Calculated properties

formula; symmetry; system; functional; remark; result
α-cristobalite SiO2(101) with 4.9 single silanols per nm²; -; "reaction O-Pd(acac)* + HCOOH → O-Pd(O2CH)* + Hacac (co-reactant's ligand exchange; following O-H* + Pd(acac)2 → O-Pd(acac)* + Hacac; the grafted Pd is bonded to one O and one OH of the surface), 1.63 nm² cell"; r²SCAN+rVV10; other bonds change too; change in zero-point energy from isolated reactants to isolated products 0.06 eV
polar orthorhombic hafnium(IV) oxide; No. 29; La–vacancy complex (LaHf–VO), charge 0, spin 1/2, on the O site with 3 Hf at a mean 2.10 Å, about C1 symmetry, nucleus: Hf with 6 O at 2.03 to 2.21 Å, 3.57 Å from the atom with the most spin; PBEsol on HSE06 geometries; "hardly checked against measurements for such a metal; the electron may be partly the host's own; the orbital term is left out, and may be large; the isotropic part lacks core polarization"; "A_iso(¹⁷⁷Hf) 76.5 MHz; ¹⁷⁷Hf anisotropic hyperfine parameter b (A∥ = a + 2b) 9.76 MHz"